When the reaction RhCp(CO)2* → Rh(cyclo[CCHCHCHCH])(CO)2* + H* on Rh(111) is calculated with harmonic transition-state theory on RPBE//rev-vdW-DF2 (remark: it probably has a faster way to split), the log10 of the forward rate constant in s⁻¹ at 200 °C is 2.0, the log10 of the forward rate constant in s⁻¹ at 300 °C is 3.8, the log10 of the forward rate constant in s⁻¹ at 400 °C is 5.1 and the log10 of the reactive sticking coefficient at 300 °C is -2.3.

When TiCl_ads + H_ads -> Ti_ads + HCl_ads on Al₃Ti(110) (Al-terminated) is calculated with harmonic transition-state theory on r2SCAN+rVV10//rev-vdW-DF2 (remark: the same calculation in rev-vdW-DF2 missed its lab check on barriers; a lower minimum lies just before the saddle), the log10 of the forward rate constant in s⁻¹ at 200 °C, per site at unit coverages is -12.7, the log10 of the forward rate constant in s⁻¹ at 300 °C, per site at unit coverages is -8.1 and the log10 of the forward rate constant in s⁻¹ at 400 °C, per site at unit coverages is -4.9.

When the reaction Ru(EtCp)(dmpd)* → Ru(CH3C(CH)CHC(CH2)CH3)(EtCp)* + H* on Ru(0001) precovered with 5.0 O per nm² (1.59 nm² cell, dmpd: 2,4-dimethylpentadienyl) is calculated with harmonic transition-state theory on RPBE//rev-vdW-DF2 (remark: may be too fast, as any rise to the separated fragments isn't counted; the reactant is unbound in this method, so this means little), the log10 of the forward rate constant in s⁻¹ at 200 °C is -0.2, the log10 of the forward rate constant in s⁻¹ at 300 °C is 2.1 and the log10 of the forward rate constant in s⁻¹ at 400 °C is 3.7.

We ran harmonic transition-state theory on r2SCAN+rVV10//rev-vdW-DF2 on the reaction CH3NCCH* → CH3N* + CHC* on Al-terminated RuAl(100) (remark: the same calculation in rev-vdW-DF2 missed its lab check on barriers) and found that its log10 of the forward rate constant in s⁻¹ at 200 °C is 0.8, its log10 of the forward rate constant in s⁻¹ at 300 °C is 3.0, its log10 of the forward rate constant in s⁻¹ at 400 °C is 4.6 and its log10 of the reverse rate coefficient in s⁻¹ per surface site at 300 °C, for unit coverages of the reacting species is 8.8.

We ran harmonic transition-state theory on rev-vdW-DF2 on the elementary step CHCHO* + * → HCO* + CH* on Mo(110) (remark: this method missed its lab check on barriers) and found that its log10 of the forward rate constant in s⁻¹ at 200 °C is 6.3, its log10 of the forward rate constant in s⁻¹ at 300 °C is 7.5, its log10 of the forward rate constant in s⁻¹ at 400 °C is 8.3 and its log10 of the reverse rate coefficient in s⁻¹ per surface site at 300 °C, for unit coverages of the reacting species is 1.6.

When CH₃NH(a) → CH₃N(a) + H(a) on the Si-terminated (111) face of TiSi₂, Strukturbericht C54 is calculated with harmonic transition-state theory on RPBE//rev-vdW-DF2, the log10 of the forward rate constant in s⁻¹ at 200 °C is 3.3, the log10 of the forward rate constant in s⁻¹ at 300 °C is 5.0, the log10 of the forward rate constant in s⁻¹ at 400 °C is 6.3 and the log10 of the reverse rate coefficient in s⁻¹ per surface site at 300 °C, for unit coverages of the reacting species is 5.2.

We ran harmonic transition-state theory on RPBE//rev-vdW-DF2 on the reaction CHCHCHCHC* + O* → CCHCHCHC* + OH* on Ir(111) (remark: a much lower path may exist) and found that its log10 of the forward rate constant in s⁻¹ at 200 °C, per site at unit coverages is -0.4, its log10 of the forward rate constant in s⁻¹ at 300 °C, per site at unit coverages is 2.1, its log10 of the forward rate constant in s⁻¹ at 400 °C, per site at unit coverages is 3.8 and its log10 of the reverse rate coefficient in s⁻¹ per surface site at 300 °C, for unit coverages of the reacting species is 0.2.

We ran harmonic transition-state theory on rev-vdW-DF2 on the Cu(111)-mediated dissociation BH₂N(C(CH₃)(NCH(CH₃)₂))(CH(CH₃)₂)_ad → BHN(C(CH₃)(NCH(CH₃)₂))(CH(CH₃)₂)_ad + H_ad (remark: this method missed its lab check on barriers) and found that its log10 of the forward rate constant in s⁻¹ at 200 °C is 7.3, its log10 of the forward rate constant in s⁻¹ at 300 °C is 8.3, its log10 of the forward rate constant in s⁻¹ at 400 °C is 9.1, its log10 of the reverse rate coefficient in s⁻¹ per surface site at 300 °C, for unit coverages of the reacting species is 10.6 and its log10 of the reactive sticking coefficient at 300 °C is -2.6.

When the reaction TaF* + H* → Ta* + HF* on Al-terminated Al3Ta(110) is calculated with harmonic transition-state theory on rev-vdW-DF2 (remark: this method missed its lab check on barriers; the saddle is only one stage's, and another may be higher; DFT didn't follow the whole path), the log10 of the forward rate constant in s⁻¹ at 200 °C, per site at unit coverages is -8.7, the log10 of the forward rate constant in s⁻¹ at 300 °C, per site at unit coverages is -4.7, the log10 of the forward rate constant in s⁻¹ at 400 °C, per site at unit coverages is -1.9 and the log10 of the reverse rate coefficient in s⁻¹ per surface site at 300 °C, for unit coverages of the reacting species is 11.9.

When the reaction Ru(cyclo[CCHCHCHCHCH])* → Ru* + cyclo[CCHCHCHCHCH]* on Ru/Si-terminated CsCl-type RuSi(110) is calculated with harmonic transition-state theory on rev-vdW-DF2 (remark: this method missed its lab check on barriers), the log10 of the forward rate constant in s⁻¹ at 200 °C is 0.2, the log10 of the forward rate constant in s⁻¹ at 300 °C is 2.4, the log10 of the forward rate constant in s⁻¹ at 400 °C is 3.9 and the log10 of the reverse rate coefficient in s⁻¹ per surface site at 300 °C, for unit coverages of the reacting species is 8.0.

We ran harmonic transition-state theory on rev-vdW-DF2 on the reaction Ti(NH3)F4* → Ti(NH2)(HF)F3* on N/Ti-terminated TiN(100) (remark: this method missed its lab check on barriers) and found that its log10 of the forward rate constant in s⁻¹ at 200 °C is -2.6, its log10 of the forward rate constant in s⁻¹ at 300 °C is 0.0, its log10 of the forward rate constant in s⁻¹ at 400 °C is 1.9 and its base-10 logarithm of the reverse reaction rate constant in s⁻¹ at 300 °C is 11.8.

We ran harmonic transition-state theory on RPBE//rev-vdW-DF2 on Al(CH₃)Cl* → Al(CH₃)* + Cl* on Al/Rh-terminated RhAl(110) and found that its log10 of the forward rate constant in s⁻¹ at 200 °C is 11.1, its log10 of the forward rate constant in s⁻¹ at 300 °C is 11.3, its log10 of the forward rate constant in s⁻¹ at 400 °C is 11.5 and its log10 of the reverse rate coefficient in s⁻¹ per surface site at 300 °C, for unit coverages of the reacting species is 11.5.